Calculated properties

compound, space group, method, modulus of rigidity [GPa], Young's modulus E [GPa]
orthorhombic MoVHf, Imma, r2SCAN, 53, 146
orthorhombic Bi₅Pd₃Sr₂, Cmc2₁, r2SCAN+rVV10, 22, 59
In5As3S3, Cm, r2SCAN+rVV10, 20, 51
MgMnTe2, P-4m2, r2SCAN+rVV10, 12, 34
cubic Os₂Zr₄N, Fd-3m, r2SCAN, 97, 252
Y2Rh3Sn5, Cmc21, r2SCAN, 45, 119
rhombohedral ScNaS₂, R-3m, r2SCAN, 39, 95
monoclinic Cu₃NiO₉P₂, P2₁/c, r2SCAN+U, 60, 155
monoclinic Sb₃Se₄, C2/m, r2SCAN+rVV10, 13, 33
Cu2ZrTe3, C2/m, PBEsol, 25, 64
tetragonal InAgTe₂, I-42d, r2SCAN, 14, 38
orthorhombic SnRb₂O₂, P2₁2₁2₁, r2SCAN+rVV10, 16, 39
SrLaFeSnO6, P21, r2SCAN+U, 81, 209
orthorhombic Rh₂CaO₄, Pnma, r2SCAN, 88, 230
hexagonal GaCoHf, P-62m, r2SCAN, 80, 205
Ba4Cu3Mn2O4S4, Ibam, r2SCAN, 47, 119
cubic InSc₂S₄, Fd-3m, r2SCAN, 21, 55
tetragonal TaTiN, P4/nmm, r2SCAN, 100, 265
double perovskite Sc₂MnNiO₆, -, r2SCAN+U, 95, 246
GaO, Imm2, r2SCAN, 44, 110
tetragonal Ni₄Fe₅, I4/mmm, r2SCAN, 66, 177
MnFeSiO4, Pnma, r2SCAN+U, 51, 135
Heusler Co2FeSn, Fm-3m, r2SCAN, 85, 221
tetragonal MgSm₂Ge₂, P4/mbm, r2SCAN, 56, 135
cubic Zr₄GeTe₃, Pm-3m, r2SCAN, 39, 104
Mg5SbI4, I4/m, r2SCAN+rVV10, 7, 20
orthorhombic Co₅MoTi₆, Immm, r2SCAN, 87, 221
tetragonal Fe₂USi₂, I4/mmm, r2SCAN, 37, 100
orthorhombic SnMg₂S₄, Pnma, r2SCAN, 29, 73
monoclinic ZrHf₅N₅, C2/m, r2SCAN, 141, 356
monoclinic AlAu₂Pd₈, C2/m, r2SCAN, 44, 122
hexagonal ZrP, P63/mmc, r2SCAN, 86, 215